Computed values

crystal & system & functional & remark & log10 of the attempt frequency for reaction from the adsorbed state in s⁻¹ at 250 °C & log10 k_fwd (k_fwd in s⁻¹, adsorbed reactant) at 250 °C \\
\hline
bare ruthenium(101̄0) & reaction Hf(NMe2)4 → C8H23HfN4* + H* (by C-H scission; Hf(NMe2)4 = tetrakis(dimethylamido)hafnium) at a full inhibitor layer of aniline (bound by aniline → C6H6N* + ½ H2; 3.3 per nm²), 0.92 nm² slab cell, gas phase at 10 Pa & transition-state theory on r2SCAN+rVV10 & not checked against measurements; an unconfirmed saddle; crowded by its periodic images; r2SCAN+rVV10's magnetism here may be an artefact; the inhibitors move aside, over an unknown barrier; with estimated vibrations & 8.4 & -7.9 \\